crystal, symmetry, system, functional, remark, formation energy [eV/atom]
ZrTa3Nb4N8, P3m1, -, WC, doubtful: it includes the strain energy of another functional's geometry, -1.60
TaNbN2, P-6, -, DFT (PBEsol), -, -1.37
As4N3F3, C2/m, -, DFT (r2SCAN), doubtful: it includes the strain energy of another functional's geometry, -0.35
TaWGe2Si2, C2, -, PET-OMat-S (machine-learned potential), -, -0.16
InGa7P5As3, Cm, -, DFT (r2SCAN), doubtful: it includes the strain energy of another functional's geometry, -0.46
Cs2ZrBrI5, I4mm, -, r2SCAN+D3(BJ)-ATM, -, -1.78
Zr2TiMoS8, P2/m, -, rev-vdW-DF2, -, -1.35
Ti4ZrN5, Immm, -, DFT (PBE), -, -1.67
InGaNAs, R3m, -, WC, -, -0.18
Hf3NbO8, P-4m2, -, SevenNet-0 (machine-learned potential), -, -3.22
Cu4PbP10, R3m, -, DFT (r2SCAN), doubtful: it includes the strain energy of another functional's geometry, -0.18
Ca4SbBiO, I4mm, -, WC, doubtful: it includes the strain energy of another functional's geometry, -1.63
CsMgBiH6, P3m1, -, DFT (r2SCAN), -, 0.08
CuIn3, P4/mmm, -, MACE-MPA-0 (machine-learned potential), -, 0.06
Nb3Se2S4, -, freestanding sheet, DFT (r2SCAN), doubtful: it includes the strain energy of another functional's geometry, -1.14
AlBN2, P-6m2, -, DFT (r2SCAN), doubtful: it includes the strain energy of another functional's geometry, -0.60